DFT results

wurtzite ZnO, As_Zn center, N_defect = 1e20 cm^-3, charge state +3, free-carrier scattering omitted by HSE06 (partly with r2SCAN force constants) + T-matrix and Boltzmann transport (remark: the same calculation in r2SCAN missed its lab check on dopants that give free carriers; the defect's scattering is probably a little low) -> mean phonon-defect scattering rate from the force-constant change alone (1.5 THz) 6.4 ns⁻¹, mean phonon-defect scattering rate from the force-constant change alone (2 THz) 59 ns⁻¹, mean phonon-defect scattering rate from the force-constant change alone (3 THz) 130 ns⁻¹, mean phonon-defect scattering rate from the force-constant change alone (4 THz) 120 ns⁻¹
monoclinic HfO₂ in P2₁/c, C_Hf center, uncharged, C shifted off its lattice site, akin to an interstitial next to a vacancy, 1E20 defects per cm³ by PBEsol (partly with r2SCAN force constants) + T-matrix and Boltzmann transport (remark: the same calculation in r2SCAN missed its lab check; the host's anharmonic force constants fit less well than usual) -> mean phonon-defect scattering rate from the force-constant change alone (1.5 THz) 16 ns⁻¹, mean phonon-defect scattering rate from the force-constant change alone (2 THz) 66 ns⁻¹, mean phonon-defect scattering rate from the force-constant change alone (3 THz) 120 ns⁻¹, mean phonon-defect scattering rate from the force-constant change alone (4 THz) 110 ns⁻¹, mean phonon-defect scattering rate from the force-constant change alone (6 THz) 130 ns⁻¹, mean phonon-defect scattering rate from the force-constant change alone (8 THz) 140 ns⁻¹
zinc-blende GaAs in F-43m, B_Ga center, neutral, defect concentration 1 × 10²⁰ cm⁻³ by HSE06 (partly with r2SCAN force constants) + T-matrix and Boltzmann transport (remark: the same calculation in r2SCAN missed its lab check) -> mean phonon-defect scattering rate from the force-constant change alone (0.5 THz) 0.0084 ns⁻¹, mean phonon-defect scattering rate from the force-constant change alone (1 THz) 0.16 ns⁻¹, mean phonon-defect scattering rate from the force-constant change alone (1.5 THz) 1.4 ns⁻¹, mean phonon-defect scattering rate from the force-constant change alone (2 THz) 11 ns⁻¹, mean phonon-defect scattering rate from the force-constant change alone (3 THz) 59 ns⁻¹, mean phonon-defect scattering rate from the force-constant change alone (4 THz) 6.0 ns⁻¹
zinc indium gallium oxide ZnInGaO₄ in R3m, P_Ga center, ordered cell, defect charge +2, defect density 1e20 cm⁻³, scattering by free carriers not included by HSE06 (partly with r2SCAN force constants) + T-matrix and Boltzmann transport (remark: the same calculation in r2SCAN missed its lab check on dopants that give free carriers; the defect's scattering is probably a little low; the real, disordered material conducts heat much less well) -> mean phonon-defect scattering rate from the force-constant change alone (0.5 THz) 0.022 ns⁻¹, mean phonon-defect scattering rate from the force-constant change alone (1 THz) 0.28 ns⁻¹, mean phonon-defect scattering rate from the force-constant change alone (1.5 THz) 1.2 ns⁻¹, mean phonon-defect scattering rate from the force-constant change alone (2 THz) 4.2 ns⁻¹, mean phonon-defect scattering rate from the force-constant change alone (3 THz) 42 ns⁻¹, mean phonon-defect scattering rate from the force-constant change alone (4 THz) 58 ns⁻¹
wurtzite GaN, Mgᵢ center, N_defect = 1e20 cm^-3, charge state +2, free-carrier scattering omitted by r2SCAN + T-matrix and Boltzmann transport (remark: this method missed its lab check on dopants that give free carriers; the defect's scattering is probably a little low) -> mean phonon-defect scattering rate from the force-constant change alone (1 THz) 0.039 ns⁻¹, mean phonon-defect scattering rate from the force-constant change alone (1.5 THz) 0.23 ns⁻¹, mean phonon-defect scattering rate from the force-constant change alone (2 THz) 0.85 ns⁻¹, mean phonon-defect scattering rate from the force-constant change alone (3 THz) 8.0 ns⁻¹, mean phonon-defect scattering rate from the force-constant change alone (4 THz) 99 ns⁻¹, mean phonon-defect scattering rate from the force-constant change alone (6 THz) 110 ns⁻¹
β-Ga₂O₃, Cuᵢ center, N_defect = 1e20 cm^-3, charge state +1, free-carrier scattering omitted by r2SCAN + T-matrix and Boltzmann transport (remark: this method missed its lab check on dopants that give free carriers; the defect's scattering is probably a little low) -> mean phonon-defect scattering rate from the force-constant change alone (1.5 THz) 1.4 ns⁻¹, mean phonon-defect scattering rate from the force-constant change alone (2 THz) 5.1 ns⁻¹, mean phonon-defect scattering rate from the force-constant change alone (3 THz) 57 ns⁻¹, mean phonon-defect scattering rate from the force-constant change alone (4 THz) 67 ns⁻¹, mean phonon-defect scattering rate from the force-constant change alone (6 THz) 80 ns⁻¹
zinc-blende GeSi, vanadium-on-silicon substitution, ordered model, q = -1, spin moment 2 μB, without phonon-carrier scattering, n_def = 1×10²⁰ cm⁻³ by HSE06 (partly with r2SCAN force constants) + T-matrix and Boltzmann transport (remark: the same calculation in r2SCAN missed its lab check on dopants that give free carriers; leaves out scattering by the defect's spin or reorientation; from a small supercell, whose images affect the defect strongly; the real, disordered material conducts heat much less well) -> mean phonon-defect scattering rate from the force-constant change alone (0.5 THz) 0.030 ns⁻¹, mean phonon-defect scattering rate from the force-constant change alone (1 THz) 0.53 ns⁻¹, mean phonon-defect scattering rate from the force-constant change alone (1.5 THz) 3.5 ns⁻¹, mean phonon-defect scattering rate from the force-constant change alone (2 THz) 20 ns⁻¹, mean phonon-defect scattering rate from the force-constant change alone (3 THz) 140 ns⁻¹, mean phonon-defect scattering rate from the force-constant change alone (4 THz) 72 ns⁻¹
4H-SiC, Ge_C center, 4H polytype, C(h) site, q = 0, defect concentration 1×10²⁰ cm⁻³ by PBEsol (partly with r2SCAN force constants) + T-matrix and Boltzmann transport (remark: the same calculation in r2SCAN missed its lab check) -> mean phonon-defect scattering rate from the force-constant change alone (2 THz) 0.098 ns⁻¹, mean phonon-defect scattering rate from the force-constant change alone (3 THz) 0.52 ns⁻¹, mean phonon-defect scattering rate from the force-constant change alone (4 THz) 1.8 ns⁻¹, mean phonon-defect scattering rate from the force-constant change alone (6 THz) 16 ns⁻¹, mean phonon-defect scattering rate from the force-constant change alone (8 THz) 140 ns⁻¹, mean phonon-defect scattering rate from the force-constant change alone (12 THz) 69 ns⁻¹
diamond (C), Pt_C center, charge state +1, 1 unpaired electron, free-carrier scattering neglected, defect concentration 1 × 10²⁰ cm⁻³ by r2SCAN + T-matrix and Boltzmann transport (remark: this method missed its lab check on dopants that give free carriers; leaves out scattering by the defect's spin or reorientation; rough, as its electronic state depends on the k-points; the force constants are rough) -> mean phonon-defect scattering rate from the force-constant change alone (4 THz) 2.9 ns⁻¹, mean phonon-defect scattering rate from the force-constant change alone (6 THz) 25 ns⁻¹, mean phonon-defect scattering rate from the force-constant change alone (8 THz) 200 ns⁻¹, mean phonon-defect scattering rate from the force-constant change alone (12 THz) 190 ns⁻¹, mean phonon-defect scattering rate from the force-constant change alone (16 THz) 150 ns⁻¹, mean phonon-defect scattering rate from the force-constant change alone (24 THz) 110 ns⁻¹
cubic BAs in F-43m, interstitial F, charge -1, no free-carrier scattering, 1e20 defects/cm³ by r2SCAN + T-matrix and Boltzmann transport (remark: this method missed its lab check on dopants that give free carriers) -> mean phonon-defect scattering rate from the force-constant change alone (1.5 THz) 0.12 ns⁻¹, mean phonon-defect scattering rate from the force-constant change alone (2 THz) 0.38 ns⁻¹, mean phonon-defect scattering rate from the force-constant change alone (3 THz) 1.9 ns⁻¹, mean phonon-defect scattering rate from the force-constant change alone (4 THz) 8.9 ns⁻¹, mean phonon-defect scattering rate from the force-constant change alone (6 THz) 18 ns⁻¹, mean phonon-defect scattering rate from the force-constant change alone (8 THz) 13 ns⁻¹
wurtzite InN, P_N center, neutral, defect concentration 1 × 10²⁰ cm⁻³ by HSE06 (partly with r2SCAN force constants) + T-matrix and Boltzmann transport (remark: the same calculation in r2SCAN missed its lab check) -> mean phonon-defect scattering rate from the force-constant change alone (0.5 THz) 0.0080 ns⁻¹, mean phonon-defect scattering rate from the force-constant change alone (1 THz) 0.18 ns⁻¹, mean phonon-defect scattering rate from the force-constant change alone (1.5 THz) 1.6 ns⁻¹, mean phonon-defect scattering rate from the force-constant change alone (2 THz) 14 ns⁻¹, mean phonon-defect scattering rate from the force-constant change alone (3 THz) 46 ns⁻¹, mean phonon-defect scattering rate from the force-constant change alone (4 THz) 35 ns⁻¹
zinc-blende GaP, C_Ga center, off-centre C configuration, q = -1, n_def = 1 × 10^20 cm^-3, phonon–electron scattering omitted by PBEsol (partly with r2SCAN force constants) + T-matrix and Boltzmann transport (remark: the same calculation in r2SCAN missed its lab check on dopants that give free carriers; the defect's scattering is probably a little low; from a small supercell, whose images affect the defect strongly) -> mean phonon-defect scattering rate from the force-constant change alone (0.5 THz) 0.024 ns⁻¹, mean phonon-defect scattering rate from the force-constant change alone (1 THz) 0.51 ns⁻¹, mean phonon-defect scattering rate from the force-constant change alone (1.5 THz) 4.7 ns⁻¹, mean phonon-defect scattering rate from the force-constant change alone (2 THz) 41 ns⁻¹, mean phonon-defect scattering rate from the force-constant change alone (3 THz) 69 ns⁻¹
zinc-blende BP, Siᵢ center, N_defect = 1e20 cm^-3, charge state +2, free-carrier scattering omitted by r2SCAN + T-matrix and Boltzmann transport (remark: this method missed its lab check on dopants that give free carriers) -> mean phonon-defect scattering rate from the force-constant change alone (1.5 THz) 0.072 ns⁻¹, mean phonon-defect scattering rate from the force-constant change alone (2 THz) 0.23 ns⁻¹, mean phonon-defect scattering rate from the force-constant change alone (3 THz) 1.3 ns⁻¹, mean phonon-defect scattering rate from the force-constant change alone (4 THz) 4.7 ns⁻¹, mean phonon-defect scattering rate from the force-constant change alone (6 THz) 42 ns⁻¹, mean phonon-defect scattering rate from the force-constant change alone (8 THz) 110 ns⁻¹
cubic InP in F-43m, Sn_In center, N_defect = 1e20 cm^-3, charge state +1, free-carrier scattering omitted by HSE06 (partly with r2SCAN force constants) + T-matrix and Boltzmann transport (remark: the same calculation in r2SCAN missed its lab check on dopants that give free carriers; the defect's scattering is probably a little low) -> mean phonon-defect scattering rate from the force-constant change alone (0.5 THz) 0.0028 ns⁻¹, mean phonon-defect scattering rate from the force-constant change alone (1 THz) 0.057 ns⁻¹, mean phonon-defect scattering rate from the force-constant change alone (1.5 THz) 0.79 ns⁻¹, mean phonon-defect scattering rate from the force-constant change alone (2 THz) 9.9 ns⁻¹, mean phonon-defect scattering rate from the force-constant change alone (3 THz) 24 ns⁻¹
diamond-cubic Ge in Fd-3m, O_Ge center, defect charge -2, off-center O resembling an interstitial next to a vacancy, scattering by free carriers excluded, 1e20 defects per cm³ by r2SCAN + T-matrix and Boltzmann transport (remark: this method missed its lab check on dopants that give free carriers; rough, as its electronic state depends on the k-points; rough, as an atom is too loosely held to be harmonic; sensitive to a small gap between the defect's levels) -> mean phonon-defect scattering rate from the force-constant change alone (0.5 THz) 0.34 ns⁻¹, mean phonon-defect scattering rate from the force-constant change alone (1 THz) 5.4 ns⁻¹, mean phonon-defect scattering rate from the force-constant change alone (1.5 THz) 78 ns⁻¹, mean phonon-defect scattering rate from the force-constant change alone (2 THz) 120 ns⁻¹, mean phonon-defect scattering rate from the force-constant change alone (3 THz) 92 ns⁻¹, mean phonon-defect scattering rate from the force-constant change alone (4 THz) 85 ns⁻¹
c-Si, Ir_Si center, neutral charge state, 1 unpaired electron, defect concentration 1 × 10²⁰ cm⁻³ by PBEsol (partly with r2SCAN force constants) + T-matrix and Boltzmann transport (remark: the same calculation in r2SCAN missed its lab check; leaves out scattering by the defect's spin or reorientation; rough, as its electronic state depends on the k-points) -> mean phonon-defect scattering rate from the force-constant change alone (1 THz) 1.2 ns⁻¹, mean phonon-defect scattering rate from the force-constant change alone (1.5 THz) 9.6 ns⁻¹, mean phonon-defect scattering rate from the force-constant change alone (2 THz) 78 ns⁻¹, mean phonon-defect scattering rate from the force-constant change alone (3 THz) 110 ns⁻¹, mean phonon-defect scattering rate from the force-constant change alone (4 THz) 89 ns⁻¹, mean phonon-defect scattering rate from the force-constant change alone (6 THz) 84 ns⁻¹
wurtzite BeO in P6₃mc, B_Be center, off-centre B configuration, q = -1, n_def = 1 × 10^20 cm^-3, phonon–electron scattering omitted by r2SCAN + T-matrix and Boltzmann transport (remark: this method missed its lab check on dopants that give free carriers; the defect's scattering is probably a little low) -> mean phonon-defect scattering rate from the force-constant change alone (3 THz) 6.8 ns⁻¹, mean phonon-defect scattering rate from the force-constant change alone (4 THz) 48 ns⁻¹, mean phonon-defect scattering rate from the force-constant change alone (6 THz) 130 ns⁻¹, mean phonon-defect scattering rate from the force-constant change alone (8 THz) 140 ns⁻¹, mean phonon-defect scattering rate from the force-constant change alone (12 THz) 150 ns⁻¹, mean phonon-defect scattering rate from the force-constant change alone (16 THz) 170 ns⁻¹
bixbyite In₂O₃ in Ia-3, Liᵢ center, N_defect = 1e20 cm^-3, charge state +1, free-carrier scattering omitted by r2SCAN + T-matrix and Boltzmann transport (remark: this method missed its lab check on dopants that give free carriers; the defect's scattering is probably a little low) -> mean phonon-defect scattering rate from the force-constant change alone (0.5 THz) 0.0095 ns⁻¹, mean phonon-defect scattering rate from the force-constant change alone (1 THz) 0.16 ns⁻¹, mean phonon-defect scattering rate from the force-constant change alone (1.5 THz) 0.93 ns⁻¹, mean phonon-defect scattering rate from the force-constant change alone (2 THz) 3.6 ns⁻¹, mean phonon-defect scattering rate from the force-constant change alone (3 THz) 43 ns⁻¹, mean phonon-defect scattering rate from the force-constant change alone (4 THz) 51 ns⁻¹
2H-AlN, O_N center, N_defect = 1e20 cm^-3, charge state +1, free-carrier scattering omitted by r2SCAN + T-matrix and Boltzmann transport (remark: this method missed its lab check on dopants that give free carriers; the defect's scattering is probably a little low) -> mean phonon-defect scattering rate from the force-constant change alone (2 THz) 0.024 ns⁻¹, mean phonon-defect scattering rate from the force-constant change alone (3 THz) 0.15 ns⁻¹, mean phonon-defect scattering rate from the force-constant change alone (4 THz) 0.51 ns⁻¹, mean phonon-defect scattering rate from the force-constant change alone (6 THz) 3.3 ns⁻¹, mean phonon-defect scattering rate from the force-constant change alone (8 THz) 26 ns⁻¹, mean phonon-defect scattering rate from the force-constant change alone (12 THz) 24 ns⁻¹
α-Al2O3 in R-3c, Br on O's site, charge +1, no free-carrier scattering, 1e20 defects/cm³ by PBEsol (partly with r2SCAN force constants) + T-matrix and Boltzmann transport (remark: the same calculation in r2SCAN missed its lab check on dopants that give free carriers; the defect's scattering is probably a little low) -> mean phonon-defect scattering rate from the force-constant change alone (2 THz) 0.53 ns⁻¹, mean phonon-defect scattering rate from the force-constant change alone (3 THz) 3.1 ns⁻¹, mean phonon-defect scattering rate from the force-constant change alone (4 THz) 12 ns⁻¹, mean phonon-defect scattering rate from the force-constant change alone (6 THz) 170 ns⁻¹, mean phonon-defect scattering rate from the force-constant change alone (8 THz) 160 ns⁻¹, mean phonon-defect scattering rate from the force-constant change alone (12 THz) 170 ns⁻¹
MgO in Fm-3m, N on O's site, neutral, 1 unpaired electron, 1e20 defects/cm³ by r2SCAN + T-matrix and Boltzmann transport (remark: this method missed its lab check; leaves out scattering by the defect's spin or reorientation; the change in the bonds probably reaches beyond the atoms calculated) -> mean phonon-defect scattering rate from the force-constant change alone (2 THz) 0.62 ns⁻¹, mean phonon-defect scattering rate from the force-constant change alone (3 THz) 3.7 ns⁻¹, mean phonon-defect scattering rate from the force-constant change alone (4 THz) 15 ns⁻¹, mean phonon-defect scattering rate from the force-constant change alone (6 THz) 78 ns⁻¹, mean phonon-defect scattering rate from the force-constant change alone (8 THz) 60 ns⁻¹, mean phonon-defect scattering rate from the force-constant change alone (12 THz) 75 ns⁻¹
zinc-blende AlAs in F-43m, In_Al center, neutral, defect concentration 1 × 10²⁰ cm⁻³ by HSE06 (partly with r2SCAN force constants) + T-matrix and Boltzmann transport (remark: the same calculation in r2SCAN missed its lab check) -> mean phonon-defect scattering rate from the force-constant change alone (0.5 THz) 0.00094 ns⁻¹, mean phonon-defect scattering rate from the force-constant change alone (1 THz) 0.019 ns⁻¹, mean phonon-defect scattering rate from the force-constant change alone (1.5 THz) 0.18 ns⁻¹, mean phonon-defect scattering rate from the force-constant change alone (2 THz) 1.7 ns⁻¹, mean phonon-defect scattering rate from the force-constant change alone (3 THz) 27 ns⁻¹, mean phonon-defect scattering rate from the force-constant change alone (4 THz) 11 ns⁻¹
tetragonal rutile SnO₂, Mo_Sn center, N_defect = 1e20 cm^-3, charge state +2, free-carrier scattering omitted by HSE06 (partly with r2SCAN force constants) + T-matrix and Boltzmann transport (remark: the same calculation in r2SCAN missed its lab check on dopants that give free carriers; the defect's scattering is probably a little low; the change in the bonds probably reaches beyond the atoms calculated) -> mean phonon-defect scattering rate from the force-constant change alone (1.5 THz) 13 ns⁻¹, mean phonon-defect scattering rate from the force-constant change alone (2 THz) 22 ns⁻¹, mean phonon-defect scattering rate from the force-constant change alone (3 THz) 93 ns⁻¹, mean phonon-defect scattering rate from the force-constant change alone (4 THz) 78 ns⁻¹, mean phonon-defect scattering rate from the force-constant change alone (6 THz) 67 ns⁻¹, mean phonon-defect scattering rate from the force-constant change alone (8 THz) 120 ns⁻¹
zinc-blende AlP in F-43m, As_Al center, neutral, defect concentration 1 × 10²⁰ cm⁻³ by r2SCAN + T-matrix and Boltzmann transport (remark: this method missed its lab check) -> mean phonon-defect scattering rate from the force-constant change alone (1 THz) 1.0 ns⁻¹, mean phonon-defect scattering rate from the force-constant change alone (1.5 THz) 6.7 ns⁻¹, mean phonon-defect scattering rate from the force-constant change alone (2 THz) 35 ns⁻¹, mean phonon-defect scattering rate from the force-constant change alone (3 THz) 260 ns⁻¹, mean phonon-defect scattering rate from the force-constant change alone (4 THz) 110 ns⁻¹, mean phonon-defect scattering rate from the force-constant change alone (6 THz) 47 ns⁻¹
beta-Si₃N₄ in P6₃/m, C_Si center, neutral, defect concentration 1 × 10²⁰ cm⁻³ by r2SCAN + T-matrix and Boltzmann transport (remark: this method missed its lab check; this method makes the pure crystal's conductivity far too high) -> mean phonon-defect scattering rate from the force-constant change alone (2 THz) 0.098 ns⁻¹, mean phonon-defect scattering rate from the force-constant change alone (3 THz) 0.93 ns⁻¹, mean phonon-defect scattering rate from the force-constant change alone (4 THz) 1.7 ns⁻¹, mean phonon-defect scattering rate from the force-constant change alone (6 THz) 8.4 ns⁻¹, mean phonon-defect scattering rate from the force-constant change alone (8 THz) 33 ns⁻¹, mean phonon-defect scattering rate from the force-constant change alone (12 THz) 65 ns⁻¹
BN in F-43m, Sn_B center, N_defect = 1e20 cm^-3, charge state +1, free-carrier scattering omitted by HSE06 (partly with r2SCAN force constants) + T-matrix and Boltzmann transport (remark: the same calculation in r2SCAN missed its lab check on dopants that give free carriers; the defect's scattering is probably a little low; from a small supercell, whose images affect the defect strongly) -> mean phonon-defect scattering rate from the force-constant change alone (3 THz) 0.15 ns⁻¹, mean phonon-defect scattering rate from the force-constant change alone (4 THz) 0.50 ns⁻¹, mean phonon-defect scattering rate from the force-constant change alone (6 THz) 3.2 ns⁻¹, mean phonon-defect scattering rate from the force-constant change alone (8 THz) 15 ns⁻¹, mean phonon-defect scattering rate from the force-constant change alone (12 THz) 170 ns⁻¹, mean phonon-defect scattering rate from the force-constant change alone (16 THz) 130 ns⁻¹
aluminum antimonide AlSb in F-43m, Hᵢ center, N_defect = 1e20 cm^-3, charge state -1, free-carrier scattering omitted by PBEsol (partly with r2SCAN force constants) + T-matrix and Boltzmann transport (remark: the same calculation in r2SCAN missed its lab check on dopants that give free carriers; the defect's scattering is probably a little low) -> mean phonon-defect scattering rate from the force-constant change alone (0.5 THz) 0.049 ns⁻¹, mean phonon-defect scattering rate from the force-constant change alone (1 THz) 1.2 ns⁻¹, mean phonon-defect scattering rate from the force-constant change alone (1.5 THz) 46 ns⁻¹, mean phonon-defect scattering rate from the force-constant change alone (2 THz) 57 ns⁻¹, mean phonon-defect scattering rate from the force-constant change alone (3 THz) 50 ns⁻¹